Formula & System & Theory & Remark & Result \\
\hline
freestanding (100)-oriented monoclinic Hf$_{0.5}$Zr$_{0.5}$O$_2$ (P21/c) thin film with a thickness of 6 cation layers & interleaved Hf and Zr planes, top and bottom surfaces each with 1 HCl adsorbed per 27 Å² cell & r2SCAN+rVV10 & not checked against measurements; sensitive to the arrangement of H & mean QTAIM charge of the cations in cation plane 1 from the surface with the higher vacuum level 2.61 e; mean QTAIM charge of the cations in cation plane 2 from the surface with the higher vacuum level 2.66 e; mean QTAIM charge of the cations in cation plane 3 from the surface with the higher vacuum level 2.66 e; mean QTAIM charge of the cations in cation plane 4 from the surface with the higher vacuum level 2.66 e; mean QTAIM charge of the cations in cation plane 5 from the surface with the higher vacuum level 2.66 e; mean QTAIM charge of the cations in cation plane 6 from the surface with the higher vacuum level 2.61 e \\
freestanding (011)-oriented monoclinic ZrO$_2$ (P21/c) thin film with a thickness of 8 cation layers & nothing adsorbed on either face & r2SCAN+rVV10 & not checked against measurements & layer-averaged cation Bader charge (cation layer 1 from the surface, mean of top and bottom) 2.60 e; layer-averaged cation Bader charge (cation layer 2 from the surface, mean of top and bottom) 2.66 e; layer-averaged cation Bader charge (cation layer 3 from the surface, mean of top and bottom) 2.67 e; layer-averaged cation Bader charge (cation layer 4 from the surface, mean of top and bottom) 2.67 e \\
isolated slab with 5 metal-atom layers built from bulk ferroelectric Pca21 HfO$_2$ in the (111) orientation & in-plane lattice biaxially strained by -1.5%, c is the polar axis, negative face decorated with H⁺ and positive face with OH⁻, each at 1 per 44 Å² & r2SCAN+rVV10 & not checked against measurements & mean Bader charge of the cations in cation layer 1 from the face the polarization points toward 2.64 e; mean Bader charge of the cations in cation layer 2 from the face the polarization points toward 2.66 e; mean Bader charge of the cations in cation layer 3 from the face the polarization points toward 2.66 e; mean Bader charge of the cations in cation layer 4 from the face the polarization points toward 2.66 e; mean Bader charge of the cations in cation layer 5 from the face the polarization points toward 2.63 e \\